- amorphous In-Ga-Zn oxide (In:Ga:Zn = 1:4:1), Ga atom (bonded to 6 O; 3.69 Å from the defect) at interstitial H (charge +1; as a hydroxyl; nearest metals Ga at 2.3 Å, Zn at 2.5 Å, Ga at 2.5 Å, Ga at 2.5 Å and Zn at 2.8 Å): HSE06 on r2SCAN geometries (remark: such values missed their lab check; a learned potential made the glass) NQCC C_Q for Ga-71 11.6 MHz
- indium gallium oxide (amorphous, 1 In per 2 Ga), Ga atom (bonded to 4 O at 1.83 to 1.98 Å), defect-free, quenched sample 2: HSE06 on r2SCAN geometries (remark: such values missed their lab check; a learned potential made the glass) NQCC C_Q for Ga-71 28.9 MHz
- amorphous Ga2O3, Ga atom (bonded to 4 O; 3.52 Å from the defect) at an O vacancy holding one H (charge -1; as H on metal; the missing O was bonded to 3 Ga; nearest metals Ga at 1.3 Å, Ga at 1.6 Å, Ga at 2.6 Å, Ga at 3.5 Å and Ga at 3.5 Å): r2SCAN (remark: such values missed their lab check; a learned potential made the glass; metals trap two of the electrons, and in HSE06 such forms are almost never as stable as charge +1) NQCC C_Q for Ga-71 -21.1 MHz, quadrupolar asymmetry parameter ηQ 0.57
- amorphous indium gallium zinc oxide with an atomic ratio of In:Ga:Zn = 4:2:3, Ga atom (bonded to 4 O at 1.79 to 1.94 Å), defect-free, quenched sample 6: r2SCAN with semicore states (remark: such values missed their lab check; a learned potential made the glass; the sign means little, as η is near 1) NQCC C_Q for Ga-71 -28.4 MHz
- amorphous InGaZnO4 of low density (4.75 g/cm³), Ga atom (neighbours O at 1.81, 1.83 and 1.91 Å; H at 1.64 Å; nearest metal In at 3.14 Å; 1.64 Å from the defect) at an O vacancy holding two H (charge +2; as one H on metal and a hydroxyl; the missing O was bonded to 2 In and 1 Ga; nearest metals Ga at 1.7 Å, In at 2.0 Å, In at 2.4 Å, Ga at 3.3 Å and Zn at 3.8 Å): HSE06 on r2SCAN geometries (remark: such values missed their lab check; a learned potential made the glass) NQCC C_Q for Ga-71 21.6 MHz, quadrupolar asymmetry parameter ηQ 0.54
- amorphous indium gallium zinc oxide with an atomic ratio of In:Ga:Zn = 1:3:2, Ga atom (bonded to 4 O; 2.69 Å from the defect) at interstitial H (charge -1; as H on metal; nearest metals Zn at 1.8 Å, In at 1.9 Å, Ga at 2.7 Å, In at 3.2 Å and Ga at 3.2 Å): r2SCAN (remark: such values missed their lab check; a learned potential made the glass; usually not the lowest form at this charge; the sign means little, as η is near 1) NQCC C_Q for Ga-71 -13.6 MHz, quadrupolar asymmetry parameter ηQ 0.94
- amorphous In-Ga-Zn oxide (In:Ga:Zn = 1:3:6), Ga atom (bonded to 4 O at 1.76 to 1.96 Å), defect-free, quenched sample 1: HSE06 on r2SCAN geometries (remark: such values missed their lab check; a learned potential made the glass) NQCC C_Q for Ga-71 -34.9 MHz
- amorphous indium gallium zinc oxide with an atomic ratio of In:Ga:Zn = 1:2:1, Ga atom (bonded to 4 O; 3.71 Å from the defect) at interstitial H (charge -1; as a hydroxyl; nearest metals Ga at 2.4 Å, In at 2.5 Å, Ga at 2.8 Å, Ga at 2.9 Å and In at 3.0 Å): HSE06 on r2SCAN geometries (remark: such values missed their lab check; a learned potential made the glass; it may ionize in a larger cell; metals trap two of the electrons, and in HSE06 such forms are almost never as stable as charge +1; includes a lasting rearrangement of the glass) NQCC C_Q for Ga-71 19.1 MHz
- amorphous indium gallium zinc oxide with an atomic ratio of In:Ga:Zn = 3:2:1, Ga atom (neighbours O at 1.86, 1.89, 1.91 and 2.04 Å; H at 1.81 Å; nearest metal In at 3.04 Å; 1.81 Å from the defect) at interstitial H (charge -1; as H on metal; nearest metals Ga at 1.8 Å, In at 2.0 Å, Zn at 2.4 Å, In at 2.5 Å and Ga at 2.8 Å): HSE06 on r2SCAN geometries (remark: such values missed their lab check; a learned potential made the glass; usually not the lowest form at this charge; includes a lasting rearrangement of the glass) NQCC C_Q for Ga-71 18.8 MHz, quadrupolar asymmetry parameter ηQ 0.36
- indium gallium oxide (amorphous, 1 In per 5 Ga), Ga atom (bonded to 4 O; to 5 O without the defect; 2.17 Å from the defect) at an O vacancy holding one H (charge -1; as H on metal; the missing O was bonded to 3 Ga; nearest metals Ga at 1.8 Å, Ga at 1.9 Å, Ga at 2.2 Å, Ga at 3.3 Å and Ga at 3.9 Å): r2SCAN (remark: such values missed their lab check; a learned potential made the glass; metals trap two of the electrons, and in HSE06 such forms are almost never as stable as charge +1) NQCC C_Q for Ga-71 10.9 MHz, quadrupolar asymmetry parameter ηQ 0.77
- gallium zinc oxide (amorphous, 1 Ga per 5 Zn), Ga atom (neighbours O at 1.82, 1.83, 1.85 and 1.94 Å; nearest metal Zn at 2.99 Å; 3.6 Å from the defect) at interstitial H (charge +1; as a hydroxyl; nearest metals Zn at 2.6 Å, Zn at 2.7 Å, Zn at 2.8 Å, Zn at 3.0 Å and Zn at 3.0 Å): LAK on r2SCAN geometries (remark: such values missed their lab check; a learned potential made the glass; includes a lasting rearrangement of the glass) NQCC C_Q for Ga-71 16.1 MHz, quadrupolar asymmetry parameter ηQ 0.72
- amorphous In-Ga-Zn oxide (In:Ga:Zn = 2:1:1), Ga atom (bonded to 5 O; to 4 O without the defect; 2.38 Å from the defect) at interstitial H (charge +1; as a hydroxyl; nearest metals Ga at 2.4 Å, In at 2.7 Å, In at 2.8 Å, Ga at 2.9 Å and Zn at 3.0 Å): LAK on r2SCAN geometries (remark: such values missed their lab check; a learned potential made the glass) NQCC C_Q for Ga-71 -15.7 MHz
- amorphous indium gallium zinc oxide with an atomic ratio of In:Ga:Zn = 2:2:1, Ga atom (bonded to 4 O; 2.97 Å from the defect) at interstitial H (charge +1; as a hydroxyl; nearest metals Zn at 2.4 Å, Zn at 2.6 Å, In at 2.7 Å, In at 2.7 Å and In at 2.8 Å): LAK on r2SCAN geometries (remark: such values missed their lab check; a learned potential made the glass) NQCC C_Q for Ga-71 13.8 MHz
- amorphous indium gallium zinc oxide with an atomic ratio of In:Ga:Zn = 2:1:2, Ga atom (bonded to 5 O at 1.90 to 1.95 Å), defect-free, quenched sample 3: LAK on r2SCAN geometries (remark: such values missed their lab check; a learned potential made the glass) NQCC C_Q for Ga-71 19.0 MHz
- amorphous indium gallium zinc oxide with an atomic ratio of In:Ga:Zn = 1:1:2, Ga atom (bonded to 6 O at 1.92 to 2.17 Å), defect-free, quenched sample 2: r2SCAN with semicore states (remark: such values missed their lab check; a learned potential made the glass) NQCC C_Q for Ga-71 -9.3 MHz
- gallium zinc oxide (amorphous, 1 Ga per 1 Zn), Ga atom (with a share of the trapped electrons; neighbours O at 1.83, 1.90 and 1.95 Å; nearest metal Ga at 2.38 Å; 2.29 Å from the defect) at an O vacancy holding one H (charge -1; as H on metal; the missing O was bonded to 3 Ga; nearest metals Ga at 1.8 Å, Ga at 1.9 Å, Ga at 2.3 Å, Zn at 3.1 Å and Zn at 3.2 Å): LAK on r2SCAN geometries (remark: such values missed their lab check; a learned potential made the glass; metals trap two of the electrons, and in HSE06 such forms are almost never as stable as charge +1) NQCC C_Q for Ga-71 29.9 MHz, quadrupolar asymmetry parameter ηQ 0.45
- indium gallium oxide (amorphous, 1 In per 1 Ga), Ga atom (bonded to 4 O at 1.81 to 1.87 Å), defect-free, quenched sample 4: r2SCAN (remark: such values missed their lab check; a learned potential made the glass) NQCC C_Q for Ga-71 -12.0 MHz, quadrupolar asymmetry parameter ηQ 0.48
- amorphous indium gallium zinc oxide with an atomic ratio of In:Ga:Zn = 5:1:6, Ga atom (bonded to 4 O; 3.40 Å from the defect) at interstitial H (charge +1; as a hydroxyl; nearest metals Zn at 2.5 Å, Zn at 2.6 Å, In at 2.6 Å, In at 2.6 Å and In at 2.8 Å): LAK on r2SCAN geometries (remark: such values missed their lab check; a learned potential made the glass) NQCC C_Q for Ga-71 23.0 MHz
- amorphous In-Ga-Zn oxide (In:Ga:Zn = 3:1:2), Ga atom (bonded to 4 O at 1.81 to 1.88 Å) (the lower in coupling of 2 such), defect-free, quenched sample 4: HSE06 on r2SCAN geometries (remark: such values missed their lab check; a learned potential made the glass) NQCC C_Q for Ga-71 13.8 MHz
- amorphous indium gallium zinc oxide with an atomic ratio of In:Ga:Zn = 2:3:1, Ga atom (bonded to 4 O; 3.97 Å from the defect) at an O vacancy (charge 0; the missing O was bonded to 2 In, 1 Ga and 1 Zn; nearest metals Ga at 1.6 Å, In at 1.7 Å, Zn at 2.1 Å, In at 2.5 Å and In at 3.5 Å): HSE06 on r2SCAN geometries (remark: such values missed their lab check; a learned potential made the glass) NQCC C_Q for Ga-71 11.1 MHz
- amorphous In-Ga-Zn oxide (In:Ga:Zn = 1:1:4), Ga atom (bonded to 4 O; 3.75 Å from the defect) at an O vacancy (charge 0; the missing O was bonded to 1 In, 1 Ga and 1 Zn; nearest metals In at 1.9 Å, Zn at 2.0 Å, Ga at 2.0 Å, Zn at 3.2 Å and Zn at 3.3 Å): HSE06 on r2SCAN geometries (remark: such values missed their lab check; a learned potential made the glass; it may ionize in a larger cell) NQCC C_Q for Ga-71 -15.3 MHz
- amorphous indium gallium zinc oxide with an atomic ratio of In:Ga:Zn = 10:1:1, Ga atom (bonded to 5 O; 3.44 Å from the defect) at an O vacancy (charge +2; the missing O was bonded to 3 In and 1 Zn; nearest metals Zn at 2.1 Å, In at 2.2 Å, In at 2.3 Å, In at 2.3 Å and Ga at 3.4 Å): HSE06 on r2SCAN geometries (remark: such values missed their lab check; a learned potential made the glass) NQCC C_Q for Ga-71 -6.1 MHz
- gallium zinc oxide (amorphous, 5 Ga per 1 Zn), Ga atom (neighbours O at 1.84, 1.84 and 1.85 Å; H at 1.57 Å; nearest metal Ga at 3.08 Å; 1.57 Å from the defect) at interstitial H (charge -1; as H on metal; nearest metals Ga at 1.6 Å, Ga at 2.1 Å, Ga at 3.0 Å, Ga at 3.1 Å and Zn at 3.3 Å): r2SCAN (remark: such values missed their lab check; a learned potential made the glass; usually not the lowest form at this charge; includes a lasting rearrangement of the glass) NQCC C_Q for Ga-71 -13.4 MHz, quadrupolar asymmetry parameter ηQ 0.79